[r2SCAN molecular dynamics] amorphous InGaZnO4 with no surface termination, one impact of a neutral 15 eV Ar atom, incident along the normal, on a line that passes 0.86 Å from O 2.0 Å below the top and 1.02 Å from Zn 2.0 Å below the top, slab at 0 K (remark: one trajectory, not a mean; a learned potential made the glass): largest depth attained by Ar along the inward normal from the uppermost host atom (negative above it) = 0.89 Å, smallest projectile–Ga internuclear distance during the collision = 2.84 Å, smallest projectile–O internuclear distance during the collision = 1.88 Å, smallest projectile–Zn internuclear distance during the collision = 1.66 Å